Calculated properties

Crystal & System & Method & Remark & ΔG$_{rxn}$ (25 °C, each gas at 1 bar) [eV] & ΔG$_{rxn}$ (400 °C, each gas at 1 bar) [eV] & ΔG$_{rxn}$ (900 °C, each gas at 1 bar) [eV] \\
\hline
amorphous phase of GeS$_{2}$ & reaction Ge-S + H2 → Ge-H + H-S of one molecule with one Ge-S bond, one site picked for a low-lying product, d(Ge–S) = 2.14 Å, ∠Ge–S–Ge = 104°, attacked Ge bound to 3 S, leaving S to 2 Ge & r2SCAN+rVV10 & this method missed its lab check on reaction energies; a learned potential made the glass; the attacked bond doesn't fully break & -0.16 & 0.33 & 0.98 \\